compound & symmetry & functional & mean atomic volume [Å^3/atom] \\
\hline
tetragonal Ti₈CuRuRh₂ & No. 139 & r2SCAN+SOC & 15 \\